DFT results

formula  space group  case  method  ΔEf [eV atom⁻¹]
silver copper sulfide  P2_1/m, #11  -  r2SCAN  -0.09
Co3 Sn4 Ta4  P-43m, #215  no spin  r2SCAN  0.00